Computed values

[PBEsol] CuGaO2 in R3m: lowest optical phonon at the zone centre (negative if imaginary) = 67.26 cm⁻¹
[PET-OMAD-S (machine-learned potential)] MgAl2HfO6 in P4/mmm, at 6 gigapascals: lowest optical phonon at the zone centre (negative if imaginary) = -212.0 cm⁻¹
[PET-OMat-S (machine-learned potential)] Fe3TlSe3 in P63/m: lowest optical phonon at the zone centre (negative if imaginary) = 22.67 cm⁻¹
[PET-OMAD-S+D3(BJ) (machine-learned potential)] BiSbTe3, two-dimensional structure, both in-plane lattice constants changed by +3%: lowest optical phonon at the zone centre (negative if imaginary) = 43.56 cm⁻¹
[PBE+D3(BJ)] W3MoS8 in P-6m2, -4.5% biaxial strain in the (0001) plane, other dimensions held: lowest optical phonon at the zone centre (negative if imaginary) = 25.44 cm⁻¹, mean electronic relative permittivity = 12.31, long-wavelength refractive index (mean over directions) = 3.509
[PBEsol] Ti in P6/mmm: lowest optical phonon at the zone centre (negative if imaginary) = 138.2 cm⁻¹
[PBEsol] GaAl2N3 in I-4m2: lowest optical phonon at the zone centre (negative if imaginary) = 211.3 cm⁻¹
[LDA] CrBr2 in C2/m (remark: not the ground state; doubtful: it relaxed to a cell whose proportions differ from the given one's by over 8%): lowest optical phonon at the zone centre (negative if imaginary) = 69.67 cm⁻¹